DFT results

| crystal | system | functional | remark | common logarithm of the rate constant of the back reaction in s⁻¹ per site, at 300 °C and unit coverages |
|---|---|---|---|---|
| RuF2* + H* → RuF* + HF* on Ru(0001) | - | harmonic transition-state theory on r²SCAN+rVV10//rev-vdW-DF2 | the same calculation in rev-vdW-DF2 missed its lab check on barriers; a lower path, on which other bonds change too, may exist; a lower minimum than the products' lies just after the saddle | 6.6 |
| SiFI* → SiF* + I* on the Si-terminated tetragonal MoSi2(112) surface | - | harmonic transition-state theory on RPBE//rev-vdW-DF2 | the surface itself rearranges | 8.6 |
| dissociation of adsorbed CHC into adsorbed C2 and H on O-precovered Mo(110) (14.3 O atoms per nm²) | slab cell with a surface area of 1.12 nm² | harmonic transition-state theory on rev-vdW-DF2 | this method missed its lab check on clean surfaces' barriers; the surface itself rearranges; the layer rearranges into a higher form than its reference, and a lower one may exist; an adsorbed atom has sunk below the surface; the search may have missed a lower arrangement of the layer; no saddle, and the path may rise further | -3.1 |
| the reaction TiF4* + Si* → TiF3* + SiF* on Si-terminated C49-TiSi2(021) (axes a < c < b) | - | harmonic transition-state theory on RPBE//rev-vdW-DF2 | the surface itself rearranges; DFT didn't follow the whole path | 3.6 |
| IrF(ads) → Ir(ads) + F(ads) on B-covered Ir(211) (16.4 B atoms/nm²) | slab cell with a surface area of 1.09 nm² | harmonic transition-state theory on r²SCAN+rVV10//rev-vdW-DF2 | the same calculation in rev-vdW-DF2 missed its lab check on clean surfaces' barriers; the surface itself rearranges; an adsorbed state may be short-lived; the saddle has no imaginary mode on a rigid slab | -4.4 |
| the reaction SiI2CH2CHCH2* → CH2CHCH2* + SiI2* on Co/Si-terminated CoSi(100) | - | harmonic transition-state theory on RPBE//rev-vdW-DF2 | close to its periodic image, so may depend on the cell's size | 4.1 |
| surface reaction Co(CO)2(NO)_ads → Co(CO)(NO)_ads + CO_ads on CoSi2(111), Si termination | - | harmonic transition-state theory on RPBE//rev-vdW-DF2 | no saddle, as the path falls straight to the products; a reactant or product has no intact minimum | 5.1 |
| elementary step CHNH* → CNH* + H* on β-Mo2N(001) (Mo/N termination) | - | harmonic transition-state theory on r²SCAN+rVV10//rev-vdW-DF2 | the same calculation in rev-vdW-DF2 missed its lab check on barriers; the program warned about an electronic state | 8.3 |